{"compound": "1T-SnSe2", "space_group": "P-3m1", "system": "Se-on-Sn antisite defect (SeSn), Δμ at the growth limit of lowest defect ΔHf", "method": "r²SCAN+rVV10 with HSE06 band edges", "remark": "further charges may be stable", "E_form (EF at midgap) [eV]": 0.51}
{"compound": "orthorhombic Li5AlO4", "space_group": "Pbca", "system": "Li vacancy defect (VLi), Wyckoff 8c, x = 0.14, y = 0.1, z = 0.39, in the chemical potential limit that most favors the defect", "method": "r²SCAN with HSE06 band edges", "remark": "further charges may be stable", "E_form (EF at midgap) [eV]": 0.32}
{"compound": "orthorhombic ordered Ga0.25Al0.75N", "space_group": "Pmn21", "system": "Al-on-Ga antisite defect (AlGa), Δμ at the growth limit of lowest defect ΔHf", "method": "r²SCAN with HSE06 band edges", "E_form (EF at midgap) [eV]": -0.05}
{"compound": "α-GeTe", "space_group": "R3m", "system": "Cu at an interstitial site (Cu_i), Δμ at the growth limit of lowest defect ΔHf", "method": "r²SCAN+rVV10 with HSE06 band edges", "E_form (EF at midgap) [eV]": 1.42}